Calculated properties

MS-PBEl gives Cu2HgSiSe2Te2 (space group #39) a theoretical band gap of 0.38 eV. HSE06+D3(BJ) gives Bi3InS6 (space group #166) (R-3m order with 17% unlike pairs) a theoretical band gap of 1.41 eV.